Calculated properties

Compound; Symmetry; Case; Functional; QTAIM charge of the Y atom with the defect in the +2 charge state [e]; QTAIM charge of the Y atom with the defect in the +1 charge state [e]
anatase TiO2; I41/amd; Y on Ti's site; r2SCAN; 2.25; 2.26